Simulation summary

PET-OMAD-S (machine-learned potential) predicts that NbSiP in P4/nmm (strained +3% in shear between [001] and [110]) (remark: without LO-TO splitting) has a top optical phonon of 460 cm⁻¹.

WC gives Li4CuNBrCl in Imm2 (-0.5% biaxial strain in the (010) plane) a calculated band gap of 1.1 eV.

DFT-PBEsol gives InCuAg$_{2}$ in P4/mmm (remark: doubtful) a Drude plasma energy (along c) of 8.257 eV.

DFT-PBEsol gives Sn2GeSi9 in P3m1 a density of states within about 0.4 eV of the Fermi level of 0.134 states/eV per atom, a shear modulus (Hill average) of 43.14 GPa, a Young's modulus (Hill average) of 109.3 GPa, an elastic constant C11 of 135.8 GPa, an elastic constant C12 of 57.01 GPa and an elastic constant C13 of 35.46 GPa.

SCAN+rVV10 gives L12 NbRu3 in Pm-3m (-1% uniaxial strain along [001]) a volume of 14 Å³ per atom.

MS0 predicts that ordered In$_{0.2}$Al$_{0.8}$Sb in R3m has a hole mass (harmonic mean over directions) of 0.191 m_e.

DFT-HSE06 predicts that ordered SrI$_{0.5}$Br$_{1.5}$ in P-4m2 (at the lattice parameters of Ba$_{2}$IBr$_{3}$) has a calculated band gap of 4.4 eV.

DFT (LDA) predicts that AuAg$_{2}$TeSe$_{3}$Br in Cm (remark: doubtful: the gap is so narrow that the bands may be crossed or inverted) has a calculated band gap of 0.1 eV.

DFT-HSE06 predicts that In$_{2}$GaNaCl$_{6}$ in R-3 has a calculated band gap of 3.4 eV.

DFT-r2SCAN gives TlMgP in P4/nmm a volume of 24 Å³ per atom.

evGW0@r2SCAN gives ZnBaOTe in P6$_{3}$mc a calculated smallest direct gap of 3.470 eV.

r2SCAN+rVV10 gives In$_{2}$RuFeSc$_{2}$ in Amm2 (remark: doubtful: the gap is so narrow that the bands may be inverted) a mean electron mass of 6.91 electron masses.